[a mean-field microkinetic model on optB88-vdW//rev-vdW-DF2 (worse than guessing on published processes)] thermal Mo(CO)6–SiH3Cl ALD cycle for MoSi2 on the Mo/Si-terminated (110) face of tetragonal MoSi2, doses: 10 Pa for 2 s then 100 Pa for 10 s, with 5 s purges (remark: this model missed its lab check; growth from the precursor alone may be false; the model has no sink for the precursor's carbon, so any that stays limits growth; some by-products' volatility is assumed; unlimited, CVD-like growth from an endless supply of gas, with solid C favoured; the amount may depend on the film's assumed reach; the precursor alone deposits more if its residues can form a compound; not yet steady): net Mo growth per cycle (400 °C) = 58 atoms/nm², net Si growth per cycle (400 °C) = 120 atoms/nm²
[a mean-field microkinetic model on RPBE//rev-vdW-DF2 (worse than guessing on published processes)] Cp2MoCl2/SiH(CH3)3 thermal ALD process for Mo on a Mo(110) surface, doses: 10 Pa for 2 s then 100 Pa for 10 s, with 5 s purges (remark: this model missed its lab check; the precursor already loosens a ligand as it lands; the model has no sink for the precursor's carbon, so any that stays limits growth; no growth of Mo, with solid C favoured; that may be false, as this functional puts deposition too far uphill): net Mo growth per cycle (100 °C) = 0.00 atoms/nm², net Mo growth per cycle (200 °C) = 0.00 atoms/nm², net Mo growth per cycle (300 °C) = 0.00 atoms/nm², net Mo growth per cycle (400 °C) = 0.00 atoms/nm²